DFT-r2SCAN predicts that the (11-20) surface of TiRhZn (P-3m1) has a work function of 4.26 eV. r²SCAN+U predicts that β-ferrous molybdate has a volumetric mass density of 4.33 g/cm3 and an energy above the lowest-energy combination of other phases of 19 meV atom⁻¹. Measurements on it find a density of 4.368 g/cm³ (β (MnMoO4 type, monoclinic), X-ray density). DFT-r2SCAN gives Pt3ZnB (R-3m) a total magnetic moment per atom of 0.00 μB/atom. r²SCAN+rVV10 predicts that BiCuTe2 (P3m1) has an atomic volume of 29.2 Å3/atom.